When interstitial K in FeSi-type RuSi is calculated with DFT-r2SCAN (remark: the guest may have taken a host atom's site; this charge state isn't settled), the K–Ru nearest-neighbour bond length for charge -1 is 2.46 Å.